| compound | symmetry | functional | N(E$_F$) [per eV per atom] |
|---|---|---|---|
| Hf5MnZn4 | P4/mmm | r²SCAN | 0.32 |
| La$_3$CuAl$_4$ | Pmmn | r²SCAN | 0.63 |